Simulation summary

Calculations on the (010) facet of lanthanum indium telluride La2InTe (Cmcm, No. 63) with r²SCAN+rVV10 yield a surface formation energy of 0.57 J m⁻².
Calculations on the (02-21) facet of Ta-Mn-Fe compound Ta3MnFe8 (R3m, No. 160) with DFT-r2SCAN yield a surface formation energy of 2.85 J m⁻².
With r²SCAN+rVV10, we obtain for the Cu-Sn compound Cu5Sn7 (I4mm, No. 107) (remark: with most of the surface rearranged) an elongation of the Wulff shape of 1, an ECS flatness of 1.05, an average surface energy of the equilibrium crystal shape of 0.655 J m⁻², a formation energy of a 5 nm nanoparticle of 0.225 eV per atom and a Wadell sphericity of the Wulff polyhedron of 0.98.
Calculations on W8Ti8AgTl7O40F8 (Cm, No. 8) with HSEsol yield a volume per atom of 14.8 Å³ per atom.